InAlSe2Te (space group Cm) (+0.8% biaxial strain in the (001) plane) was studied in rVV10 (remark: without LO-TO splitting), where its top zone-centre optical mode equals 291 cm⁻¹.
LaSc2Ga3 (space group P4/mmm) (+1.6% biaxial strain in the (001) plane, other dimensions held) was studied in PET-OMAD-S (machine-learned potential) (remark: without LO-TO splitting), where its top zone-centre optical mode equals 205 cm⁻¹.
Be2PdO4 (space group Cmmm) was studied in LDA (remark: without LO-TO splitting), where its top zone-centre optical mode equals 749 cm⁻¹.
Sn7Se5Te2 (space group No. 166) ([11-20]–[0001] shear strain: +2.25%) was studied in SevenNet-0 (machine-learned potential) (remark: without LO-TO splitting), where its top zone-centre optical mode equals 156 cm⁻¹.
TiRbFrCl6 (space group No. 216) (fixed FrCsTiCl6 cell) was studied in r2SCAN (remark: without LO-TO splitting), where its top zone-centre optical mode equals 322 cm⁻¹.
Within PBEsol, PbSnSe2 (space group Pmmn) (remark: without LO-TO splitting) is found to have a top zone-centre optical mode of 138 cm⁻¹.
Within r2SCAN, Mg2Zn3Se5 (space group I-4m2) (remark: without LO-TO splitting) is found to have a top zone-centre optical mode of 349 cm⁻¹.
Within HSE06, Zn2HfGe (space group No. 123) (remark: without LO-TO splitting) is found to have a top zone-centre optical mode of 212 cm⁻¹.
Within PBEsol, SnIn2Ni2Sb (space group No. 115) (remark: without LO-TO splitting) is found to have a top zone-centre optical mode of 191 cm⁻¹.
Within CHGNet 0.3.0 (machine-learned potential), Zn2Pt (space group No. 164) (fixed PtAu2 cell) (remark: without LO-TO splitting) is found to have a top zone-centre optical mode of 150 cm⁻¹.
Within PET-OMAD-S (machine-learned potential), Pb2CdSnTe4 (space group P4mm) (-0.8% biaxial strain in the (110) plane) (remark: without LO-TO splitting) is found to have a top zone-centre optical mode of 120 cm⁻¹.
GaRu2Ti3 (space group No. 123) (fixed Ti3Fe2Ga cell) was studied in PBEsol (remark: without LO-TO splitting), where its top zone-centre optical mode equals 356 cm⁻¹.
Within PBEsol, SnSiGe2 (space group No. 6) (-1% [010] uniaxial strain) (remark: without LO-TO splitting) is found to have a top zone-centre optical mode of 376 cm⁻¹.
Within PBEsol, BeHF (space group No. 24) (remark: without LO-TO splitting) is found to have a top zone-centre optical mode of 2023 cm⁻¹.
Within PBEsol, Be2Mg2OTe3 (space group P-4m2) (remark: without LO-TO splitting) is found to have a top zone-centre optical mode of 522 cm⁻¹.
Within HSE06, TaLuO4 (space group No. 13) (uniaxially strained by +2.4% along [010], zero transverse strain) (remark: without LO-TO splitting) is found to have a top zone-centre optical mode of 820 cm⁻¹.
IrRuY (space group No. 74) was studied in PET-OMAD-S (machine-learned potential) (remark: without LO-TO splitting), where its top zone-centre optical mode equals 243 cm⁻¹.
Zn2SeTe (space group No. 26) was studied in PBEsol (remark: without LO-TO splitting), where its top zone-centre optical mode equals 214 cm⁻¹.
B19 IrW ((100)-plane biaxial strain: +1.5%) was studied in PBEsol (remark: without LO-TO splitting), where its top zone-centre optical mode equals 185 cm⁻¹.
Pt5In (space group P-62m) was studied in HSE06 (remark: without LO-TO splitting), where its top zone-centre optical mode equals 174 cm⁻¹.
Mn3VNb2 (space group No. 123) was studied in PBEsol (remark: without LO-TO splitting), where its top zone-centre optical mode equals 337 cm⁻¹.
Within r2SCAN, LiAg3S2 (space group No. 166) (remark: doubtful: it relaxed to a cell whose proportions differ from the given one's by over 8%; without LO-TO splitting) is found to have a top zone-centre optical mode of 566 cm⁻¹.
Rh2LaB2N (space group No. 139) was studied in HSE06 (remark: without LO-TO splitting), where its top zone-centre optical mode equals 1161 cm⁻¹.
K2PbSb2 (space group Ibam) was studied in r2SCAN (remark: without LO-TO splitting), where its top zone-centre optical mode equals 152 cm⁻¹.
BaNaRb2F6 (space group No. 225) was studied in r2SCAN (remark: without LO-TO splitting), where its top zone-centre optical mode equals 381 cm⁻¹.
Al3B2As5 (space group No. 160) ((10-10)-plane biaxial strain: -2.4%) was studied in HSE06 (remark: without LO-TO splitting), where its top zone-centre optical mode equals 708 cm⁻¹.
Within r2SCAN, PbGeO4 (space group P-421m) (remark: without LO-TO splitting) is found to have a top zone-centre optical mode of 752 cm⁻¹.
Within HSE06, GaNb2C MAX phase ((0001)-plane biaxial strain: +0.75%) (remark: without LO-TO splitting) is found to have a top zone-centre optical mode of 656 cm⁻¹.
AlMg3Ba2 (space group No. 166) was studied in HSE06 (remark: without LO-TO splitting), where its top zone-centre optical mode equals 220 cm⁻¹.
CuMgBaAs2 (space group No. 119) was studied in PET-OMAD-S (machine-learned potential) (remark: without LO-TO splitting), where its top zone-centre optical mode equals 295 cm⁻¹.
Within PBEsol, CdSbP (space group No. 5) (+0.5% [100] uniaxial strain) (remark: without LO-TO splitting) is found to have a top zone-centre optical mode of 417 cm⁻¹.
Within r2SCAN, In3AlSbAs3 (space group Pmm2) (at 2 GPa) (remark: without LO-TO splitting) is found to have a top zone-centre optical mode of 346 cm⁻¹.